Computed values

[PBEsol] Fe5Pt3Ni4 (Pm, monoclinic): ΔHf = -0.12 eV atom⁻¹